First-principles data

| formula | space group | system | method | remark | result | experimental value |
|---|---|---|---|---|---|---|
| CuInO2 | P63/mmc | N substituting for O, 6.25% N | PBEsol | - | largest atomic spin magnetic moment 0.179 μB | - |
| MgZnO2 | R3m | neutral Zn vacancy (site 1 of 2), 32-atom cell | PBE | - | calculated widest gap in the density of states around EF 1.573 eV; calculated HOMO-LUMO gap 0.000 eV | Mg0.5Zn0.5O (alloy): band gap = 4.5 eV (film) |
| 2H-MoS2 | P63/mmc | Fe-for-Mo substitution (Fe(Mo)), +0.75% biaxial strain in the (0001) plane, 1/8 doping | r2SCAN+rVV10 | - | substitutional energy 3.3 eV | - |
| AlB5N6 | P31m | - | LDA | doubtful: it includes the strain energy of another functional's geometry | enthalpy of formation -1.7 eV atom⁻¹ | - |